Simulation summary

A silicon self-interstitial in 4H-silicon carbide (4H polytype, charge +3, spin 1/2, about C3v symmetry, nucleus: C with 4 Si at 1.89 to 1.91 Å, 2.68 Å from the atom with the most spin, mean of 3 alike) was studied in HSE06 (remark: this charge is never the stable one), where its ¹³C hyperfine A-tensor eigenvalue closest to zero equals 16.3 MHz, its ¹³C hyperfine principal value A_2 (intermediate in magnitude) equals 16.8 MHz, its principal ¹³C hyperfine coupling constant of largest magnitude equals 28.5 MHz and its part of the ¹³C hyperfine constant a_iso due to core-electron spin polarization equals -3.25 MHz.